Calculated properties

| formula | symmetry | case | functional | remark | result |
|---|---|---|---|---|---|
| Sc6Si2GeBr6 | C2/m, monoclinic | - | rev-vdW-DF2 | - | E_f -1.48 eV per atom |
| ZrTl2F6 | P-3m1, trigonal | (10-10) surface plane, 21.0 Å film | vdW-DF3-opt2 | doubtful: it includes the strain energy of another functional's geometry | surface formation energy 0.23 J/m2 |
| WGeAs | C2/m, monoclinic | neutral vacant germanium site (Va_Ge), 36-atom cell, from the pure elements | r²SCAN+D3(BJ) | - | E_form 3.33 eV |
| Bi2Pd3S2 | I2_13, cubic | antimony-for-bismuth substitution (Sb_Bi), 1 in 8 | BEEF-vdW | doubtful: it includes the strain energy of another functional's geometry | energy of substitution 0.07 eV |